{"compound": "Y8O5N", "space_group": "C222", "method": "TM", "remark": "doubtful: it includes the strain energy of another functional's geometry", "ΔH_mix relative to Y4N3 (I4/mmm) and Y4O3 (I4/mmm) [meV/atom]": -13.54}
{"compound": "Y8O3N3", "space_group": "C222", "method": "TM", "remark": "doubtful: it includes the strain energy of another functional's geometry", "ΔH_mix relative to Y4N3 (I4/mmm) and Y4O3 (I4/mmm) [meV/atom]": -20.85}